formula & system & theory & remark & result \\
\hline
Sn migration along the Ti-terminated Rh(111)/TiN(111) coincidence interface & matched at 16:13 surface cells, rotated by 13.9°, TiN strained by -0.4% and -0.4% & RPBE & the same calculation in r2SCAN missed its lab check; an idealized interface & energy penalty for substitutional occupancy by Sn relative to its most stable state there 0.00 eV \\
intragranular diffusion of Sn in bulk Rh & - & PBEsol & the same calculation in r2SCAN missed its lab check & energy penalty for substitutional occupancy by Sn relative to its most stable state there 0.00 eV; substitutional tin–rhodium vacancy pair energy relative to the most stable tin state there 1.69 eV \\